Calculated properties

With r2SCAN + SOC, we obtain for Cr3FeNi12 (P4/mmm) a magneto-crystalline anisotropy energy density K_MCA of 0.17 MJ/m³, an anisotropy energy E_ani of 0.020 meV per magnetic atom, an anisotropy field Ba of 0.42 T and a magnetic hardness parameter of 0.46.

Calculations on CrMgRh2 (P4/mmm) with r2SCAN + SOC yield a magneto-crystalline anisotropy energy density K_MCA of -0.28 MJ/m³ and an anisotropy energy E_ani of -0.10 meV per magnetic atom.

With r2SCAN + SOC, we obtain for Mn3Si (I4/mmm) a magneto-crystalline anisotropy energy density K_MCA of 1.65 MJ/m³ and an anisotropy field Ba of 16 T.

With r2SCAN + SOC, we obtain for FeIrRhTa (I-4m2) a magneto-crystalline anisotropy energy density K_MCA of 2.21 MJ/m³ and an anisotropy energy E_ani of 0.80 meV per magnetic atom.

With r2SCAN + SOC, we obtain for CrMnPt14 (P4/mmm) a magneto-crystalline anisotropy energy density K_MCA of -0.56 MJ/m³ and an anisotropy energy E_ani of -0.42 meV per magnetic atom.

With r2SCAN + SOC, we obtain for AcCoIrO6 (P312) (remark: may be wrong, to judge by measurements) a magneto-crystalline anisotropy energy density K_MCA of 29.9 MJ/m³ and an anisotropy energy E_ani of 22 meV per magnetic atom.

With r2SCAN + SOC, we obtain for Fe3CoP4 (Pm) a magneto-crystalline anisotropy energy density K_MCA of 0.099 MJ/m³ and an anisotropy energy E_ani of 0.019 meV per magnetic atom.

With r2SCAN + SOC, we obtain for Ba2Fe2O6Sr (I4/mmm) a magneto-crystalline anisotropy energy density K_MCA of -0.25 MJ/m³ and an anisotropy energy E_ani of -0.13 meV per magnetic atom.

Calculations on Fe5Ti (Cmmm) with r2SCAN + SOC yield a magneto-crystalline anisotropy energy density K_MCA of 0.27 MJ/m³, an anisotropy energy E_ani of 0.025 meV per magnetic atom, an anisotropy field Ba of 0.41 T, a magnetic hardness parameter of 0.35 and a BH_max limit of 408 kJ/m³.

Calculations on O7Ti2V2 (P1) with r2SCAN + SOC yield a magneto-crystalline anisotropy energy density K_MCA of 0.015 MJ/m³ and an anisotropy energy E_ani of 0.0062 meV per magnetic atom.

With r2SCAN + SOC, we obtain for CoGeRh4Zn2 (P4/mmm) a magneto-crystalline anisotropy energy density K_MCA of 0.49 MJ/m³, an anisotropy energy E_ani of 0.32 meV per magnetic atom, an anisotropy field Ba of 3.3 T, a magnetic hardness parameter of 2.08 and a BH_max limit of 28 kJ/m³.

With r2SCAN + SOC, we obtain for Ga3Mn2Ti3 (P-62m) a magneto-crystalline anisotropy energy density K_MCA of -0.099 MJ/m³ and an anisotropy energy E_ani of -0.038 meV per magnetic atom.

Calculations on La3MnNi8 (R3m) with r2SCAN + SOC yield a magneto-crystalline anisotropy energy density K_MCA of -0.064 MJ/m³ and an anisotropy energy E_ani of -0.073 meV per magnetic atom.

With r2SCAN + SOC, we obtain for CoMg5 (C2/m) a magneto-crystalline anisotropy energy density K_MCA of 0.013 MJ/m³ and an anisotropy energy E_ani of 0.0094 meV per magnetic atom.

With r2SCAN + SOC, we obtain for CrHf6Ru5 (Immm) a magneto-crystalline anisotropy energy density K_MCA of 0.44 MJ/m³ and an anisotropy energy E_ani of 0.56 meV per magnetic atom.

Calculations on Fe2Sc6Te (Immm) with r2SCAN + SOC yield a magneto-crystalline anisotropy energy density K_MCA of 0.022 MJ/m³ and an anisotropy energy E_ani of 0.013 meV per magnetic atom.